DFT results

When an H atom (of a hydroxyl; nearest O at 1.001 and 1.61 Å; its O has Ga at 1.90 Å (which has 4 O), Ga at 2.01 Å (5 O)) at interstitial H (charge -1; as a hydroxyl; nearest metals Ga at 2.3 Å, Ga at 2.4 Å, Ga at 2.6 Å, Zn at 2.7 Å and Ga at 3.1 Å) in amorphous oxide of Ga and Zn in the atomic ratio 5:1 is calculated with r2SCAN meta-GGA (remark: such values missed their lab check, which had only other elements; a learned potential made the glass; metals trap two of the electrons), the quadrupole coupling C_Q of ²H is 0.186 MHz and the field-gradient asymmetry η is 0.10. We ran r2SCAN+rVV10 on r2SCAN geometries on one impact of a neutral 25 eV Ar atom on (101) face of low-cristobalite SiO₂ carrying 4.9 Cl atoms per nm² (incident along the normal, aimed at a point 0.1 Å from the highest Si atom, on a line that passes 0.79 Å from Cl 1.9 Å above the top and 0.10 Å from Si at the top, slab at 0 K, at the moment of the greatest force on the projectile) (remark: not checked against measurements; one trajectory, not a mean) and found that its potential energy (relative to the slab at rest and the projectile far away) is 10.61 eV. When a molybdenum atom occupying an aluminum lattice site in Ru₂Al₃ (space group I4/mmm, no. 139) (the lowest of the inequivalent sites) is calculated with r2SCAN meta-GGA, the Bader charge of Mo is 0.83 e, the magnetic moment of Mo is 0 μB, the relaxation volume is 2.9 Å³, the shortest Mo-Ru distance is 2.64 Å and the shortest Mo-Al distance is 2.84 Å. We ran HSE06 hybrid DFT on the beryllium-fluorine pair (Be_{Ga}–F_{O}) in β-Ga₂O₃ (charge +1, spin 1/2, on the Ga site with 4 O at a mean 1.84 Å and the O site with 3 Ga at a mean 1.91 Å, about C1 symmetry, nucleus: O with 3 Ga at 1.87 to 1.99 Å, 2.43 Å from the atom with the most spin) and found that its principal ¹⁷O hyperfine value (smallest in size) is -11.2 MHz, its principal ¹⁷O hyperfine value (middle in size) is -11.2 MHz, its principal ¹⁷O hyperfine value (largest in size) is -116 MHz and its core-polarization part of the isotropic ¹⁷O hyperfine coupling is 29.8 MHz. We ran r2SCAN on r2SCAN+rVV10 geometries on the reaction Se-Se + HCl → Se-Cl + H-Se of one molecule with one Se-Se bond in As₂Se₃ glass (at one 2.35 Å bond picked for a low transition state and for a low product, with the attacked Se bonded to 1 Se and 1 As, and the leaving Se to 1 Se and 1 As at an angle of 92° to the bond) (remark: not checked against measurements; a learned potential made the glass) and found that its energy of the molecule beside the bond before it reacts (relative to the free gas and the empty glass) is 0.39 eV. When boron interstitial migration in MoP (space group P6̄m2, no. 187) (in the fastest direction, along [001], under 1 bar each of B2H6 and H2, as if the solution stayed dilute and no compound formed) is calculated with r2SCAN + harmonic transition-state theory (remark: not checked against measurements), the log10 of the permeability in atoms/(m s) (100 °C) is -15.6, the log10 of the permeability in atoms/(m s) (400 °C) is 3.6 and the log10 of the permeability in atoms/(m s) (800 °C) is 12.7. We ran r2SCAN meta-GGA on the silicon-copper pair (Si_{Hf}–Cuᵢ) in monoclinic HfO₂ (space group P2₁/c, no. 14) (charge +3, atom: O with 1 Cu at 1.82 Å, 1 Si at 1.86 Å and 2 Hf at 2.43 to 2.52 Å, 1.8 Å from the defect) and found that its Bader charge of O (ground state) is -1.26 e and its change in the Bader charge of O (from the perfect crystal) is 0.04 e. When a free-standing 0.43 nm diameter [111] nanowire of HfN (space group Fm-3m) (10 atoms per repeat, as Hf5N5) is calculated with r2SCAN meta-GGA (remark: this method missed its lab check on elements' work functions; magnetic here, unlike the bulk, perhaps spuriously; not relaxed again in its lowest spin state; counted from a Fermi level inside its gap), the work function is 3.02 eV. When the gas-phase proton-transfer reaction MoOCl₄ + CH₃CH₂OH → MoO(CH₃CH₂O)Cl₃ + HCl is calculated with ωB97X-D3(BJ), the activation entropy at 298 K and 1 bar (from separated reactants, singlet path) is -173.3 J/(mol K) and the zero-point contribution to the activation enthalpy (from separated reactants, singlet path) is -8.1 kJ/mol. When the reaction Cu(dmap)* → Cu* + dmap* on Al/Cu-terminated θ-CuAl2(101) (dmap: 1-dimethylamino-2-propoxide) is calculated with rev-vdW-DF2 (remark: this method missed its lab check), the activation barrier from the adsorbed reactant is 0.39 eV. We ran ωB97X-D3(BJ) on the homogeneous gas reaction in which CoCl₂ and SiH₂Cl₂ swap ligands to yield CoHCl and SiHCl₃ and found that its Co-H distance (new bond in the first product) is 1.57 Å, its Co-H Mayer bond order (new bond in the first product) is 0.96, its Hirshfeld charge on the Co in the first product is 0.47 e, its Si-Cl distance (new bond in the second product) is 2.03 Å, its Si-Cl Mayer bond order (new bond in the second product) is 1.22 and its Hirshfeld charge on the Si in the second product is 0.35 e. We ran r2SCAN + Landauer transport on Si at the symmetric Σ9 (114)[11̄0] tilt GB in W (bcc) (substituting for W, 1.17 solute atoms per nm²) (remark: this method missed its lab check on pure metals' clean boundaries; may not be converged) and found that its specific resistance added to the clean boundary's is 0.010 fΩ m², its specific resistance is 1.34 fΩ m², its mean electron reflection probability is 53.8 % and its Landauer conductance per area is 0.4018 ×10¹⁵ S/m². When the titanium-yttrium pair (Ti_{Al}–Y_{Al}) in w-AlN (charge -1, spin 1, about Cs symmetry, nucleus: N with 2 Al at 1.81 Å, 1 Y at 2.12 Å and 1 Ti at 2.18 Å, 2.18 Å from the atom with the most spin) is calculated with r2SCAN on HSE06 geometries (remark: in a test radical the isotropic part was over 25% off the all-electron value), the isotropic ¹⁴N hyperfine coupling a is -1.36 MHz and the axial ¹⁴N hyperfine coupling b (A∥ = a + 2b) is -0.49 MHz. When N₂O on clean GaN(101̄0) (coverage 1.01 per nm², intact) is calculated with r2SCAN+rVV10 (remark: not checked against measurements), the adsorption energy (negative if bound) is -1.14 eV. We ran ωB97M-V/SMD//B3LYP-D4 on the aqueous cleavage of the Si-O bond of Si(OH)3-OH by F⁻ with NH4⁺ (3 further explicit waters, etchant at 1 mol/L, its parts already together, an alternative to the lowest path found, associative path) (remark: this method missed its lab check; a structure keeps a stray imaginary mode) and found that its Gibbs energy barrier at 25 °C (largest rise from the reactants or any minimum reached first) is 51.4 kJ/mol. When a regular Ga-O bond near the interface of Al2O3 on GaN(0001) (0.1 Å into the amorphous Al2O3 from interface 1, the Ga face, (0001), of GaN against Al2O3, total charge 0, reaction: among the atoms of Ga-O + HF, a step that breaks Ga-O, Al-F, O-H and Al-F and forms Ga-F, O-H, O-Al and O-Al) is calculated with HSE06 hybrid DFT (remark: one path at one site in one model; a more direct path may be much lower; not checked against measurements), the energy of the transition state relative to the neutral site alone and HF in the gas is 1.20 eV. When N substituting for O near the a-Al₂O₃/a-InGaZn₄O₇ interface (0.3 Å into the amorphous Al2O3 from interface 1, at a site bonded to 1 Al + 1 Ga + 2 Zn) is calculated with HSE06 hybrid DFT (remark: one site in one model; the glass itself may hold the carrier; includes a wider rearrangement of the stack; not converged with the cell's size; an unsure charge correction; this method missed its lab check; includes rebonding), the vertical level above valence band of amorphous InGaZn4O7 (charge +4 to +5) is -0.50 eV, the relaxation energy after the vertical transition (charge +4 to +5) is 1.33 eV and the mass-weighted displacement ΔQ between the charge states (+5/+4) is 10.0 amu^½ Å. We ran r2SCAN meta-GGA on the chlorine-indium pair (Cl_{Te}–In_{Cd}) in cubic CdTe (charge 0, atom: In with 3 Te at 3.10 Å and 1 Cl at 3.31 Å, part of the defect) and found that its Bader charge of In (ground state) is 0.49 e. We ran PBE0-D3(BJ)//ωB97X-D3(BJ) on the gas-phase dissociative ionization e⁻ + CoCp(py) → CoCp + pyridine⁺ + 2 e⁻ (py: pyridine) (remark: not checked against measurements) and found that its thermochemical threshold energy at 0 K is 10.44 eV. We ran rev-vdW-DF2 on the Fe adatom on single-layer 1T-ZrS₂ (remark: the same calculation in r2SCAN+rVV10 missed its lab check on barriers) and found that its hopping diffusion barrier in the easiest direction is 1.303 eV. When Cu dissolved in NiSi₂ (space group Fm3̄m, no. 225) (rich limits set by the pure elements or spontaneous vacancies, ignoring other compounds) is calculated with r2SCAN meta-GGA (remark: not checked against measurements), the equilibrium activation energy of diffusion as an interstitial, from its most stable site (Ni-rich) is 4.64 eV and the equilibrium activation energy of diffusion as an interstitial, from its most stable site (Si-rich) is 4.47 eV. When (100) cleavage through a layer of substitutional As on Cu sites in Cu (space group Fm3̄m, no. 225) (3.92 As per nm² or 1 per 4 primitive cells of the plane, neutral cell, cut between atomic planes 1.79 Å apart) is calculated with r2SCAN meta-GGA (remark: not checked against measurements), the change in the rigid work of separation per As atom (from the pure crystal's) is -1.14 eV, the peak traction (in rigid separation) is 18.8 GPa and the relative change in the peak traction (from the pure crystal's) is -20.3 %. When vacancy-assisted manganese migration in Ti₂AlN (space group P6₃/mmc, no. 194) (on Al's site, paired with a vacancy of Al) is calculated with optB86b-vdW on r2SCAN geometries (remark: the same calculation in r2SCAN missed its lab check; diffusion in real samples may be far faster), the activation energy of diffusion with equilibrium vacancies (against bulk Al) is 3.92 eV. We ran r2SCAN meta-GGA on complex of one indium vacancy and 3 hydrogen atoms near the a-HfO₂/a-In₂O₃ interface (3.0 Å into the amorphous In2O3 from interface 1) (remark: one site in one model; this method missed its lab check) and found that its O-H bond length (charge state +6) is 0.995 Å, its harmonic O-H stretch wavenumber (charge state +6) is 3092 cm-1, its anharmonic O-H stretch wavenumber (charge state +6) is 2701 cm-1, its harmonic O-D stretch wavenumber (charge state +6) is 2251 cm-1 and its anharmonic O-D stretch wavenumber (charge state +6) is 2049 cm-1.